Computed values

Ga$_2$AlInAs$_3$Sb (space group Cm, no. 8) / DFT (r2SCAN) / mean distance from Al to its 4 nearest neighbours 2.507 Å / mean distance from In to its 4 nearest neighbours 2.669 Å